Calculated properties

HISS gives a vacancy on the Si sublattice (VSi) in α-quartz silica [P3_221, no. 154] (net spin moment: 0 μB for charge -2, 1 μB for charge -3) (remark: a lower electronic state was found; an unsure charge correction; one vibration describes it poorly; such values missed their lab check) a S (q = -2, from the q = -3 geometry) of 110, an effective vibrational energy ħΩ of the charge -2 state along the -2/-3 configuration coordinate of 39 meV and an effective vibrational energy ħΩ of the charge -3 state along the -2/-3 configuration coordinate of 19 meV.